DFT results

[RPBE on rescaled r²SCAN geometries] Pt (space group Fm-3m), S trapped at a vacancy, vacancies in equilibrium, under 1 bar of S2, if no compound forms (remark: not checked against measurements; run without spin, though r2SCAN would give the crystal moments): log₁₀ solubility of S (S/host atomic ratio) at 100 °C = -13.6, log₁₀ solubility of S (S/host atomic ratio) at 400 °C = -9.2, log₁₀ solubility of S (S/host atomic ratio) at 800 °C = -7.2
[PBEsol on rescaled r²SCAN geometries] TiSi2 (space group Fddd), interstitial S, S takes a site of Si and pushes that atom out, under 1 bar of S2, if no compound forms (remark: not checked against measurements; the lowest interstitial has a host atom off its site, which may take a high barrier to reach): log₁₀ solubility of S (S/host atomic ratio) at 400 °C = -15.8, log₁₀ solubility of S (S/host atomic ratio) at 800 °C = -11.4
[PBEsol on rescaled r²SCAN geometries] Ru (space group P6_3/mmc, hexagonal), S–vacancy complex, vacancies in equilibrium, under 1 bar each of H2S and H2, if no compound forms (remark: not checked against measurements): log₁₀ solubility of S (S/host atomic ratio) at 100 °C = -25.2, log₁₀ solubility of S (S/host atomic ratio) at 400 °C = -14.5, log₁₀ solubility of S (S/host atomic ratio) at 800 °C = -9.3
[RPBE on rescaled r²SCAN geometries] WN (space group Pm-3m, cubic), S interstitial (S_i), S takes a site of N and pushes that atom out, under 1 bar of S2, if no compound forms (remark: not checked against measurements; the lowest interstitial has a host atom off its site, which may take a high barrier to reach; in the undisturbed crystal it would dissolve less, bind to vacancies more strongly and perhaps move faster): log₁₀ solubility of S (S/host atomic ratio) at 100 °C = -41.2, log₁₀ solubility of S (S/host atomic ratio) at 400 °C = -25.0, log₁₀ solubility of S (S/host atomic ratio) at 800 °C = -17.4
[r2SCAN] MoSi2 (space group I4/mmm, tetragonal), S interstitial (S_i), under 1 bar each of H2S and H2, if no compound forms (remark: not checked against measurements): log₁₀ solubility of S (S/host atomic ratio) at 100 °C = -92.8, log₁₀ solubility of S (S/host atomic ratio) at 400 °C = -52.5, log₁₀ solubility of S (S/host atomic ratio) at 800 °C = -33.7
[r²SCAN+rVV10 on rescaled r²SCAN geometries] Al (space group Fm-3m), S trapped at a vacancy, vacancies in equilibrium, under 1 bar each of H2S and H2, if no compound forms (remark: not checked against measurements): log₁₀ solubility of S (S/host atomic ratio) at 100 °C = -11.6, log₁₀ solubility of S (S/host atomic ratio) at 400 °C = -6.8, log₁₀ solubility of S (S/host atomic ratio) at 800 °C = -4.4